First-principles data

transition-state theory on r²SCAN+rVV10 (no better than guessing on published processes) run on amorphous WO3 with 4.1 OH per nm² (a model of tungsten's native oxide) versus amorphous SiO2 with 4.1 OH per nm², initial uptake of bis(acetylacetonato)dicarbonylruthenium with no inhibitor, precursor at 10 Pa (remark: this method missed its lab check on sticking probabilities; first steps on ideal surfaces, not a film's selectivity; one patch of a glass that a learned potential made; the slab has a lower form; this approach missed its lab check on selectivity; uptake on SiO2 is rough; uptake on oxidised W may be too high) finished: log₁₀ of the uptake selectivity ratio, oxidized W over SiO2, at 250 °C = 7.4, log₁₀ of the uptake selectivity ratio, oxidized W over SiO2, at 350 °C = 5.5